DFT-LDA predicts that wurtzite LiF in P63mc (at 6 GPa) (remark: doubtful: it includes the strain energy of another functional's geometry) has a H − H$_{B1}$ of 77.69 meV atom⁻¹.